DFT results

We ran binary-encounter-Bethe (BEB) theory on Hartree-Fock orbitals with an ωB97M-V threshold on gaseous ReI4 (name: rhenium tetraiodide) (remark: not checked against measurements; its ionization threshold is unsure; Hartree-Fock's electronic state may differ from DFT's) and found that its electron-impact ionisation rate coefficient for Maxwellian electrons at kT = 2 eV is 1.2e-15 m³/s, its electron-impact ionisation rate coefficient for Maxwellian electrons at kT = 3 eV is 8.5e-15 m³/s, its electron-impact ionisation rate coefficient for Maxwellian electrons at kT = 5 eV is 4.8e-14 m³/s and its electron-impact ionisation rate coefficient for Maxwellian electrons at kT = 10 eV is 2.1e-13 m³/s.

When ZrCl4 adsorbed on Ge(100)-(2×1), with one Cl on each dimer atom (coverage 0.78 per nm², intact) is calculated with RPBE-D3//r²SCAN+rVV10 (remark: not checked against measurements), the energy of adsorption, negative when adsorption is favorable is -0.07 eV.

When the elementary step SiClCH2CHCH2* → CH2CHCH2* + SiCl* on CoSi(100) with mixed Co/Si termination is calculated with RPBE//rev-vdW-DF2 (remark: not checked against measurements), the ΔE_rxn (species adsorbed separately) is 0.26 eV.

When a polar o-phase (Pca21) HfO2 (011) film with 8 layers of metal ions and vacuum on both sides (polar axis c, with 1 × (O²⁻ added on the positive face and O²⁻ taken off on the negative face) per 37 Å² cell) is calculated with one-shot HSE06 on r²SCAN+rVV10 orbitals and geometries (remark: not checked against measurements; includes the effect of the field from its faces' net charge; it may have no barrier to the lower form; rough, as the bare film leaves this phase; only metastable), the total-energy difference from the pristine slab per charge pair introduced at the surfaces (negative = stabilizing) is 2.055 eV.

We ran scalar-relativistic CCSD(T) on an isolated pair of neutral P and As atoms (lowest electronic state found, classical scattering by the repulsive part of the potential, by centre-of-mass energy) (remark: not checked against measurements) and found that its diffusion cross section at 100 eV is 3.42 Å², its diffusion cross section at 300 eV is 1.97 Å², its diffusion cross section at 1000 eV is 1.00 Å² and its diffusion cross section at 3000 eV is 0.468 Å².

When an O atom (neighbours Zn at 1.91 Å (which has 4 O), Ga at 1.92 Å (5 O), In at 2.13 Å (6 O)) in a-InGaZnO4 cooled at a rate of 3 × 10¹² K/s (quenched sample no. 2, free of defects, convolved with a 1 eV broadening function, energies calibrated on the observed peak of ZnO) is calculated with LAK with a full core hole on r²SCAN geometries (remark: not checked against measurements; a learned potential made the glass), the σ_peak (O K-edge absorption, 1st of 3 peaks) is 1.03 Mb, the X-ray absorption cross-section σ at the 2nd of 3 O K-edge peaks is 0.75 Mb and the O K-edge XANES intensity at the top of peak 3 of 3 (as a cross section) is 0.60 Mb.

When perovskite-type SrTiO3 in which calcium replaces 2 of the strontium atoms in 8 formula units (one quasi-random cell, stress-free, space group Pmm2, pseudocubic axes a ≤ b ≤ c, single domain at 0 K and fixed strain) is calculated with DFT (PBEsol) (remark: the same calculation in r2SCAN+rVV10 missed its lab check; the perovskite cell's tilts and polarity may come from its cation order; the cell is polar, so this may be a frozen ferroelectric's response; omits the quantum motion that keeps real SrTiO3 non-polar), the a-axis large-signal dielectric constant κ for a ±1 MV/cm field swing is 220, the electric-field-induced polarisation in the a direction at 1 MV/cm is 19.39 μC cm⁻² and the volumetric energy density on charging to 1 MV cm⁻¹ along a is 6.47 J/cm³.

We ran harmonic transition-state theory on rev-vdW-DF2 on the surface reaction Ta(CH3C(CH2)CH3)F4(ads) → TaF4(ads) + CH3C(CH2)CH3(ads) on Al-terminated Al3Ta(110) (remark: this method missed its lab check on barriers; the barrier may be too low, as DFT didn't follow the whole path) and found that its log10 kf(200 °C) in s⁻¹ is 4.5, its log10 kf(300 °C) in s⁻¹ is 6.0, its log10 kf(400 °C) in s⁻¹ is 7.1 and its log10 of the reverse reaction rate per site in s⁻¹ at unit coverages and 300 °C is 4.4.